compound	symmetry	theory	energy of Ce³⁺'s lowest 4f-5d absorption [eV]	energy of Ce³⁺'s 5d-4f emission [eV]
YGd3BaSi3O13	P63	r²SCAN+U ΔSCF, scaled to measurement	3.84	3.28